Simulation summary

r2SCAN+rVV10//rev-vdW-DF2 gives the reaction (Cp)* → cyclo[CCHCHCHCH]* + H* on Si-terminated NiSi2(111) precovered with 5.2 CH3 per nm² (1.15 nm² cell) (remark: not checked against measurements) a reaction energy (each species adsorbed separately) of -0.16 eV.

r2SCAN+rVV10 gives initially bare NiSi(010), in the setting Pnma, whose b is the shortest axis, after adsorbing 28.3 O per nm² (1.13 nm² cell) (remark: a rebuilt layer, which a real surface needn't reach; r2SCAN+rVV10's magnetism here may be an artefact; the starting surface has a lower form) a work function of 4.64 eV and a change in work function from the unmodified surface of -0.14 eV.